transition-state theory on PBEsol with r²SCAN+rVV10's prefactor predicts that a single Cu adatom on Cu(100) with a 3:1 Cu:Al mixed surface layer (remark: not checked against measurements; the added element's arrangement is assumed; the prefactor is assumed, and may be tenfold off) has a rate per path of exchange with a surface atom (25 °C) of 0.00028 s⁻¹, a rate per path of exchange with a surface atom (100 °C) of 0.49 s⁻¹, a rate per path of exchange with a surface atom (250 °C) of 2400 s⁻¹ and a rate per path of exchange with a surface atom (400 °C) of 270000 s⁻¹.